compound & space group & system & functional & result \\
\hline
MoPt2 & Immm & +2.4% biaxial strain in the (001) plane & PET-OMAD-S (machine-learned potential) & energy relative to the unstrained cell 27.67 meV/atom; mean in-plane stress, positive in tension 12.10 GPa \\
hexagonal-diamond germanium & P6_3/mmc, hexagonal & -1.6% biaxial strain in the (10-10) plane & MACE-MPA-0+D3(BJ) (machine-learned potential) & energy relative to the unstrained cell 6.439 meV/atom; mean in-plane stress, positive in tension -2.847 GPa \\
Ge3Si & P3m1 & +5.4% shear strain between [1-100] and [0001] & PET-OMAD-S (machine-learned potential) & energy relative to the unstrained cell 7.834 meV/atom; shear stress 2.071 GPa \\
monoclinic N2OTi2 & Cc, monoclinic & -3.6% biaxial strain in the (001) plane & PET-OMat-S (machine-learned potential) & energy relative to the unstrained cell 41.04 meV/atom; mean in-plane stress, positive in tension -17.97 GPa \\
hcp metallic silver & P6_3/mmc, hexagonal & -2.4% biaxial strain in the (0001) plane & PET-OMAD-S (machine-learned potential) & energy relative to the unstrained cell 15.21 meV/atom; mean in-plane stress, positive in tension -6.292 GPa \\
Na6BiSbO8 & P2 & -4.5% biaxial strain in the (100) plane & PBEsol & energy relative to the unstrained cell 25.36 meV/atom; mean in-plane stress, positive in tension -7.419 GPa \\
rhombohedral ordered In0.5Al1.5O3 & R3, rhombohedral & +1.5% biaxial strain in the (10-10) plane & MACE-MPA-0 (machine-learned potential) & energy relative to the unstrained cell 5.038 meV/atom; mean in-plane stress, positive in tension 5.390 GPa \\
rhombohedral ordered AgTa0.5Nb0.5O3 & R3, rhombohedral & +1% biaxial strain in the (0001) plane & PET-OMat-S+D3(BJ) (machine-learned potential) & energy relative to the unstrained cell 1.620 meV/atom; mean in-plane stress, positive in tension 2.109 GPa \\